Calculated properties

Compound & Case & Method & Remark & Trap level E$_{t}$(-1/-2) above E$_{V}$ of monoclinic HfO$_{2}$ [eV] \\
\hline
O vacancy near the interface of the (001) face of monoclinic HfO$_{2}$ on amorphous SiO$_{2}$ & at a depth of 1.5 Å in monoclinic HfO$_{2}$ from interface 1 & DFT-HSE06 & one site in one model; one charge is only metastable; this method missed its lab check & 5.89 \\